Calculated properties

Task: estimate the DFT-PBE result for GeSiCSn in #156.
Answer: lattice parameter a 3.766 angstrom, c lattice constant 12.40 angstrom, density 5.046 g/cm^3, ⟨d$_{NN}$⟩ 2.196 angstrom and average distance from Ge to its 3 nearest neighbors 2.353 angstrom

Task: estimate the DFT (r2SCAN) result for the (11-20) surface of CdZnO2 in R3m (3.4 Å film).
Answer: theoretical lowest direct bandgap 2.095 eV

Task: estimate the DFT-PBEsol result for the PdPtGeSi(100) surface in #31 (3.6 Å thick layer).
Answer: ⟨d$_{NN}$⟩ 2.412 angstrom, extent of the slab's atomic coordinates along the surface normal 2.885 angstrom and closest atom–atom distance 2.371 angstrom

As measured, Sn (I41/amd) has a work function of 4.4 eV ((100) face).
Task: estimate the DFT-PBE result for the (100) surface plane of Sn (elemental tin) in #74 (11.5 Å thick layer).
Answer: work function Φ 4.0 eV

Task: estimate the DFT (r2SCAN) result for Ba2HfO6Ru in No. 123 (remark: not the ground state).
Answer: heat of formation -2.9 eV/atom

Q: What does DFT-PBE give for a mercury dopant on a lithium site in LiNbO3-type lithium metatantalate (1/8 substitution)?
A: The M$_{tot}$ per cell is 0.997 Bohr magnetons and the largest on-site spin moment is 0.400 Bohr magnetons.

Task: estimate the DFT-PBEsol result for a neutral cobalt antisite on the aluminum site (8-fold site) in Ru$_{2}$CoNiAl$_{4}$ in #166 (32-site supercell, all Δμ = 0 relative to the elemental phases).
Answer: formation energy E$_{f}$ 2.2 eV

Q: What does DFT (LDA) give for the rock salt titanium mononitride(001) surface (6.3 Å thick layer)?
A: The average DOS within approximately ±0.2 eV of the Fermi level is 0.387 states/eV per atom.

Task: estimate the DFT (r2SCAN) result for ScAl$_{3}$O$_{6}$ in #146 (remark: doubtful: it includes the strain energy of another functional's geometry).
Answer: heat of formation -3.4 eV/atom

Q: What does DFT (LDA) give for Y$_{4}$O$_{4}$TeSe in #65 (remark: doubtful)?
A: The m$_{e}$* is 2.87 m_e.

Q: What does DFT-PBEsol give for the K$_{5}$Ba$_{2}$Sb$_{3}$(100) surface in #139 (8.7 Å thick layer)?
A: The work function Φ is 2.5 eV.

Q: What does PBE+U give for the (110) surface plane of MgV$_{2}$O$_{6}$ (magnesium metavanadate) in #12 (9.6 Å thick layer)?
A: The E$_{vac}$ − E$_{CBM}$ is 4.4 eV.

Task: estimate the DFT-PBE result for a neutral ruthenium vacancy (site 4 of 4) in MoRu$_{7}$ in #35 (32 atoms/cell).
Answer: average DOS within approximately ±0.4 eV of the Fermi level 0.934 states/eV per atom

Task: estimate the DFT-PBEsol result for a neutral oxygen vacancy (next to 2 Ir and 1 Ru) in RuIrO$_{4}$ in #113 (24 atoms/cell).
Answer: average DOS within approximately ±0.4 eV of the Fermi level 0.495 states/eV per atom

Task: estimate the DFT (r2SCAN) result for the (001) surface of Li4NH in I41/a (4.9 Å film).
Answer: ionization energy 2.6 eV

Q: What does DFT-PBEsol give for a hafnium dopant on a titanium site in Ti$_{3}$AlC in #221 (1/24 substitution)?
A: The lattice parameter a is 4.155 angstrom, the ⟨d⟩ from the doped site to its 2 NNs is 2.156 angstrom and the change in cell volume per atom is 0.987 %.